DFT results

Q: What does DFT (PBEsol) give for BiKO2 (C2/c, monoclinic)?
A: The computed lowest direct band-gap energy E_dir is 1.807 eV.

Q: What does rev-vdW-DF2 give for BiAuF4 (Cmmm, orthorhombic)?
A: The computed lowest direct band-gap energy E_dir is 0.439 eV.

Q: What does DFT (LDA) give for a freestanding sheet of copper(I) iodide?
A: The computed lowest direct band-gap energy E_dir is 2.587 eV.

Q: What does HSE03 give for Zn2SrPAs (P4mm, tetragonal)?
A: The computed lowest direct band-gap energy E_dir is 0.884 eV.